Simulation summary

F1 O1 Sm1 (space group No. 62) (300 K) was studied in r²SCAN, where its a-axis phonon thermal conductivity κph equals 1.9 W/m·K, its b-axis lattice thermal conductivity equals 2.4 W/m·K and its c-axis lattice thermal conductivity equals 2.4 W/m·K.

N-type carriers in FeSi-type RuSi was studied in HSE06+SOC, where its (S²σ/τ)_max at T = 300 K equals 58 ×10¹⁰ W/(m K² s), its (S²σ/τ)_max at T = 600 K equals 88 ×10¹⁰ W/(m K² s) and its (S²σ/τ)_max at T = 900 K equals 99 ×10¹⁰ W/(m K² s).